Simulation summary

According to transition-state theory on optB88-vdW//r2SCAN+rVV10, the reaction HfCl4 → HfCl3* + Cl* at a full inhibitor layer of pinacolborane (bound by HBpin → BC6H12O2* + ½ H2; 2.7 per nm²), less one molecule per cell, on bare Cu(111) (1.48 nm² cell, gas at 10 Pa) (remark: not checked against measurements; an unconfirmed saddle; the inhibitors move aside, over an unknown barrier; the product can fall back, so it assumes a further step that takes 1 s; with estimated vibrations) has a log10 of the net rate per site in s⁻¹ at 150 °C, ignoring competing reactions of 3.0, a log10 of the net rate per site in s⁻¹ at 250 °C, ignoring competing reactions of 1.9 and a log10 of the net rate per site in s⁻¹ at 350 °C, ignoring competing reactions of -0.3.